Computed values

According to RPBE, the (0 0 1) facet of Ba₅Zn₃O in P4/mmm (remark: relaxed again to a volume 11% larger than its try's) has an adsorption energy of N by RPBE of -0.56 eV. At the r2SCAN level, the (0001) facet of Mg₃MoO₆ in R3 shows a surface energy of 1.0 J/m². At the r2SCAN level, Zr₆In₂N in Fm3̄m shows a formation energy of -0.6 eV per atom. At the r2SCAN+rVV10 level, Rb₃LiMgCl₆ in R3̄c shows a density of 2.83 g/cm³, an energy above competing phases of 5 meV/atom and a cohesive energy of 3.52 eV/atom. According to r2SCAN+rVV10, CsCa₂NH₂ in P3̄m1 has a volume of 19 Å³ per atom. According to r2SCAN, the (1 0 3) facet of CaNdNi₄P₄ in P4/mmm has an adsorption energy of O by r2SCAN of -1.05 eV, an adsorption energy of C by r2SCAN of 3.59 eV and an adsorption energy of C less that of O by r2SCAN of 4.64 eV. According to PBEsol, NiPt₃Si₄ in Pm has a net magnetic moment of 0.0 μB per atom. According to r2SCAN+rVV10, LiAlSi₂P₄ in I4̄ has a density of 2.34 g/cm³, an energy above competing phases of -10 meV/atom and a cohesive energy of 4.12 eV/atom.